First-principles data

PBEsol+SOC run on TaMoTeSe3, sheet (remark: doubtful: it includes the strain energy of another functional's geometry) finished: formation enthalpy = -0.62 eV/atom